First-principles data

r2SCAN+SOC gives a neutral Zr(Hf) center (next to 6 N) in Hf2Zr3C2N3 (space group Cm, #8) (30-atom simulation cell) a mean density of states in a window of roughly ±0.4 eV centred on E_F of 0.223 states/eV per atom. DFT (r2SCAN) predicts that the (100) surface of VPt4Pd2 (space group C2/m, #12) (8.6 Å thick) has a vacuum work function of 4.9 eV. DFT-LDA gives the (110) surface of CoNiCuAl (space group F-43m, #216) (7.9 Å thick) a theoretical band gap of 0.0 eV. hybrid DFT (HSE06) predicts that a slab cut parallel to the (111) plane of PdIn2 (~7 Å thick, outermost In replaced by Cd) (remark: doubtful) has a mean density of states in a window of roughly ±0.2 eV centred on E_F of 0.392 states/eV per atom. DFT (PBEsol) gives a Nb(Ti) center in TiCoAl (space group I4mm, #107) (1/9 substitution) a substitution energy E_sub of 0.3 eV. mBEEF predicts that CaZn (space group Pm-3m) has a theoretical band gap of 0.0 eV. hybrid DFT (HSE06) gives the (100) surface of CsGaBr4 (space group Pnma) (12.2 Å film) a specific surface energy of 0.0 J m-2. DFT (r2SCAN) gives the (11-20) surface of YInSn (space group P3m1, #156) (6.9 Å thick) a vacuum work function of 4.2 eV. r2SCAN+D3(BJ) gives a neutral Vac(Ti) center in TiPtTe4 (space group P-3m1, #164) (24-atom simulation cell) an average outward breathing displacement of the defect's nearest neighbours of -0.018 Å and a maximum displacement of a host atom from its unrelaxed position of 0.081 Å. r2SCAN+rVV10 gives the (110) surface of potassium hexafluoronickelate(IV) (space group Fm-3m, #225) (11.4 Å thick) a specific surface energy of 0.3 J m-2. DFT (r2SCAN) predicts that a Sr(Ca) center in Ca2PdZn7 (space group C222, #21) (1/6 substitution) (remark: doubtful) has a mean density of states in a window of roughly ±0.4 eV centred on E_F of 0.375 states/eV per atom. PET-MAD-S 1.6 (machine-learned potential) predicts that a neutral Vac(Hf) center (site 2 of 4) in ordered HfS0.25Se1.25Te0.5 (space group P3m1, #156) (36-atom host supercell, chemical potentials taken from the elemental phases) (remark: doubtful: it includes the strain energy of another functional's geometry) has a defect formation energy of 5.3 eV. vdW-DF2 predicts that Hf substituting for Ti in MgScTiS4 (space group Imma) (1 in 4) has a mean density of states in a window of roughly ±0.4 eV centred on E_F of 0.356 states/eV per atom, a spin polarization P close to the Fermi level of 65.20 %, a total spin moment m_s of the cell of 3.752 μB and a maximum atom-resolved spin moment of 0.975 μB. hybrid DFT (HSE06) gives an Al(Cd) center in BeCdGe2As4 (space group I-4, #82) (1/5 substitution) a theoretical largest gap near E_F of 0.985 eV and a theoretical gap between the highest occupied and lowest unoccupied levels of 0.000 eV. DFT (PBEsol) predicts that Sn substituting for Al (site 2 of 2) in ScAl2GaO6 (space group R3) (1 in 8) has a total spin moment m_s of the cell of 0.925 μB and a maximum atom-resolved spin moment of 0.292 μB. r2SCAN+D3(BJ) predicts that an Au(Cd) center (site 1 of 3) in ordered Cd0.6Zn0.4S0.8Te0.2 (space group C2, #5) (1/9 substitution) (remark: doubtful) has a total spin moment m_s of the cell of 0.500 μB and a maximum atom-resolved spin moment of 0.096 μB.